First-principles data

When the reaction of adsorbed hfac with adsorbed HCOOH to give adsorbed Hhfac and adsorbed HCOO on Ir(100) (Hhfac: hexafluoroacetylacetone (enol), hfac: hexafluoroacetylacetonate) is calculated with rev-vdW-DF2, the O–H distance in the transition state, breaking bond is 1.23 angstrom, the d(O–H) at the transition state for the incipient bond is 1.20 angstrom, the rigid-slab imaginary frequency at the first-order saddle point, given as a positive number is 856 1/cm, the net Bader charge on the adsorbate in the activated complex is -1.19 e and the ZPE correction to the forward barrier is -0.10 eV.

When the reaction HCOOH* → HCOO* + H* on Ru(10-15) precovered with 8.9 O per nm² (1.35 nm² cell) is calculated with rev-vdW-DF2 (remark: the layer rearranges into a higher form than its reference, and a lower one may exist; the search may have missed a lower arrangement of the layer), the O–H distance in the transition state, breaking bond is 1.53 angstrom, the rigid-slab imaginary frequency at the first-order saddle point, given as a positive number is 919 1/cm, the net Bader charge on the adsorbate in the activated complex is -0.39 e and the ZPE correction to the forward barrier is -0.23 eV.

When the reaction H2O* + O* → 2 OH* on Si-terminated NbSi2(10-12) precovered with 13.7 O per nm² (supercell area of 1.53 nm²) is calculated with rev-vdW-DF2 (remark: the layer has a lower arrangement that the search missed; the surface itself rearranges; the layer rearranges into a higher form than its reference, and a lower one may exist; may include a further rebuilding of the surface; the barrier may be too low, as DFT didn't follow the whole path), the O–H distance in the transition state, breaking bond is 1.29 angstrom, the d(H–O) at the transition state for the incipient bond is 1.15 angstrom, the rigid-slab imaginary frequency at the first-order saddle point, given as a positive number is 306 1/cm, the net Bader charge on the adsorbate in the activated complex is -1.65 e and the ZPE correction to the forward barrier is -0.10 eV.

We ran rev-vdW-DF2 on hydrogen transfer from adsorbed COOH to the Si-terminated HfSi(210) surface (b < c < a setting) to form adsorbed CO2 and found that its O–H distance in the transition state, breaking bond is 1.31 angstrom, its rigid-slab imaginary frequency at the first-order saddle point, given as a positive number is 1402 1/cm, its net Bader charge on the adsorbate in the activated complex is -1.55 e and its ZPE correction to the forward barrier is -0.16 eV.

We ran rev-vdW-DF2 on the surface dissociation step H2O* + * → OH* + H* on Si/Ti-terminated Ti5Si3(0001) (remark: the program warned about an electronic state) and found that its O–H distance in the transition state, breaking bond is 1.05 angstrom, its rigid-slab imaginary frequency at the first-order saddle point, given as a positive number is 166 1/cm, its net Bader charge on the adsorbate in the activated complex is -0.21 e and its ZPE correction to the forward barrier is -0.11 eV.